Q: What does r2SCAN give for PdCoFe₂ in #225?
A: The net magnetization is 2.15 μB/atom.

Task: estimate the r2SCAN result for Pd₃NiO₈ in #166.
Answer: net magnetization 0.00 μB/atom

Q: What does r2SCAN give for Ir₂PtRbO₆ in #65?
A: The net magnetization is 0.00 μB/atom.

Q: What does PBEsol give for Pd5Au2O8 in P41212?
A: The net magnetization is 0.00 μB/atom.

Task: estimate the r2SCAN result for Li2ZnCl4 in Fd-3m.
Answer: net magnetization 0.00 μB/atom

Q: What does r2SCAN give for TaRbN₂ in #122?
A: The net magnetization is 0.00 μB/atom.

Q: What does r²SCAN+rVV10 give for SiCH3 in P-3?
A: The net magnetization is 0.00 μB/atom.

Task: estimate the r2SCAN result for Pt₃Pd₂Se₅ in #215.
Answer: net magnetization 0.00 μB/atom

Task: estimate the r2SCAN result for Pt₂OS in #115.
Answer: net magnetization 0.00 μB/atom

Task: estimate the r2SCAN result for Hf₂KSbSe₆ in #162.
Answer: net magnetization 0.00 μB/atom

Q: What does HSEsol give for RhSiTe in #14?
A: The net magnetization is 0.00 μB/atom.

Task: estimate the r2SCAN result for NaCa3Nb4N8 in R-3m.
Answer: net magnetization 0.00 μB/atom